WMoSe2S2 (P-6m2), 2 + 2 superlattice; DFT (LDA) (remark: doubtful); average ε∞: 13.52; directionally averaged long-wavelength refractive index: 3.677
monoclinic GeZrO4 (#7); DFT (PBEsol); average ε∞: 5.019; directionally averaged long-wavelength refractive index: 2.240
orthorhombic NaAgCl2 (#47), 3 + 3 superlattice; DFT (PBEsol); average ε∞: 3.756; directionally averaged long-wavelength refractive index: 1.938
trigonal LaYO3 (#156), 1 + 1 superlattice; DFT (PBEsol); average ε∞: 4.717; directionally averaged long-wavelength refractive index: 2.172; refractive index difference ne − no: -0.039
Mg3P2 (P-3m1); DFT (PBEsol); average ε∞: 9.302; directionally averaged long-wavelength refractive index: 3.050
orthorhombic Al2PBr (#31); PBE+D3; average ε∞: 7.338